Compound, Symmetry, System, Method, Remark, Result, observed
Ca2MgHgP4, "I-4m2, No. 119", -, HSE, doubtful: it includes the strain energy of another functional's geometry, E_form -0.55 eV atom⁻¹, -
Cd3MgS3Se, P4/mmm, -, LDA, -, electronic DOS in a window of about ±0.2 eV centered on the Fermi energy 0.143 states/eV per atom, -
C3H9ClSi, "P21/m, No. 11", strained +1.8% in shear between [001] and [010], r²SCAN, doubtful, hole conductivity effective mass (directional harmonic mean) 2.128 m0, -
Ta2WMo5, I4/mmm, -, optB88-vdW, -, electronic DOS in a window of about ±0.2 eV centered on the Fermi energy 0.518 states/eV per atom, -
Y2ScGaO6, "R-3, No. 148", -, SevenNet-l3i5+D3(BJ) (machine-learned potential), -, bulk modulus B0 136 GPa, -
Fe2Pd3Ni3, "Pmmm, No. 47", (001) plane strained biaxially by -1%, MACE-MPA-0 (machine-learned potential), -, V/N 13.0 Å³/atom, -
MnAl3, "P42/mnm, No. 136", (001) plane strained biaxially by -0.8%, GGA-PBEsol, -, lattice parameter a 6.149 angstrom; lattice constant c 6.679 angstrom; ρ 3.574 g/cm^3; average distance from each atom to its closest neighbor 2.397 angstrom; shortest Mn–neighbor distance in the first coordination shell 2.382 angstrom; first-shell Mn bond distance (max.) 2.488 angstrom, unstrained MnAl3 (phase not stated): density = 3.896 g/cm³ (X-ray)
V2NiRh, "Cmcm, No. 63", [100] axis strained uniaxially by +3%, r²SCAN, -, theoretical electronic band gap 0.00 eV, -
CaTeF6, "C2/m, No. 12", -, GGA-PBEsol, -, V/N 20.2 Å³/atom, -
BeMg2Se2Te, "P3m1, No. 156", -, r²SCAN, -, E_form -1.12 eV atom⁻¹, -
hexagonal gallium monosulfide, -, [11-20] axis strained uniaxially by -1.5%, HSE06+D3, -, theoretical electronic band gap 2.55 eV, unstrained GaS (P63/mmc): band gap = 2.5 eV
Pb8S5SeTe2, "P2/m, No. 10", -, r²SCAN, -, lattice parameter a 7.526 angstrom; cell parameter along the b axis 4.346 angstrom; lattice constant c 14.40 angstrom; ρ 7.705 g/cm^3; average distance from each atom to its closest neighbor 3.021 angstrom; conventional unit cell angle β 99.97 deg, -
Zr6AuZn, "Pm-3, No. 200", -, PET-OMat-S (machine-learned potential), -, E_form -0.25 eV atom⁻¹, -
Gd4BiSbN4, P4/mmm, on the lattice of Gd4BiSbO4, MACE-MPA-0 (machine-learned potential), -, isotropic shear modulus μ (Hill approximation) 12.68 GPa; Young's modulus (Voigt–Reuss–Hill average) 35.33 GPa; c11 66.41 GPa; c12 45.12 GPa; c13 52.16 GPa; c33 69.67 GPa, -
NaSnCl3 (sodium trichlorostannate), "Cm, No. 8", -, GW (G0W0@r2SCAN), -, theoretical electronic band gap 4.98 eV, -
C4H9NO4Se, "Pc, No. 7", under 2 GPa pressure, r2SCAN+D3(BJ), doubtful, electron effective mass 2.06 m0, -
Hf9Ni11, "I4/m, No. 87", under 6 GPa pressure, HSE, -, V/N 15.0 Å³/atom, -
Rh3PtCu3, "R3m, No. 160", in the Co3PtCu3 lattice, MS1, -, electronic DOS in a window of about ±0.2 eV centered on the Fermi energy 1.094 states/eV per atom, -
Ga7AlP2Sb6, "R3m, No. 160", -, PET-MAD-S 1.6 (machine-learned potential), -, minimum optical phonon frequency ω_min at the Γ point (imaginary modes negative) 26.61 cm⁻¹, -
HfZr2Pt4Bi4, "I-42m, No. 121", -, HSE, -, lattice parameter a 6.486 angstrom; lattice constant c 12.67 angstrom; ρ 12.32 g/cm^3; average distance from each atom to its closest neighbor 2.735 angstrom; shortest Zr–neighbor distance in the first coordination shell 2.755 angstrom; first-shell Zr bond distance (max.) 2.755 angstrom, -
BaAg2Si, "P63/mmc, No. 194", -, HSEsol, -, electronic DOS in a window of about ±0.2 eV centered on the Fermi energy 0.295 states/eV per atom, -
Mn2B (dimanganese boride), "Fddd, No. 70", strained +3.6% in shear between [001] and [100], AM05, -, electronic DOS in a window of about ±0.4 eV centered on the Fermi energy 0.969 states/eV per atom, -
Na3Ba3Sb2Bi, "P-62m, No. 189", strained +2.4% in shear between [11-20] and [0001], MVS, -, electron effective mass 0.35 m0, -
Sn5S2Se2Te, "R3m, No. 160", under 2 GPa pressure, GGA-PBEsol, doubtful, shortest Sn–neighbor distance in the first coordination shell 2.856 angstrom, -